Computed values

1. Li1 Pa1 S5 Sn2 (Cmc2₁): r²SCAN+rVV10 electrons per atom (filled shells, S 3p) 4.5, band centre from the valence band top (filled shells, S 3p) -2.95 eV